First-principles data

compound, symmetry, system, theory, remark, substitutional energy [eV]
Y₃Sc₂GaN₆, Cm, "C replacing N (C_N) (next to 2 Ga, 3 Sc and 1 Y), site fraction 1/18", r²SCAN, -, 3.2
KNa₂SbCl₆, R3, "Pb replacing Na (Pb_Na) (site 1 of 2), site fraction 1/8", MACE-MPA-0 (machine-learned potential), -, 1.7
Pt₄GaSn, P4/mmm, "Cd replacing Ga (Cd_Ga), site fraction 1/4", HSE06, -, 2.2
Ti2AlC MAX phase, P63/mmc, "Mg substituting for Ti, 1 in 16", r²SCAN, -, 2.5
Ba4Nb2O9, P63/m, "Ta substituting for Nb, 1 in 4", SCAN, doubtful: it includes the strain energy of another functional's geometry, -1.1
Mg₇Sb, Fm3̄m, "Li replacing Mg (Li_Mg) (next to 12 Mg), site fraction 1/28", HSE06, doubtful: it includes the strain energy of another functional's geometry, 0.0
MoSi2-type Ti₂Pd, I4/mmm, "In replacing Ti (In_Ti), site fraction 1/18", N12, doubtful: it includes the strain energy of another functional's geometry, 0.1
MgPt₅As, P4/mmm, "Li replacing Mg (Li_Mg), site fraction 1/4", PBEsol, -, 1.2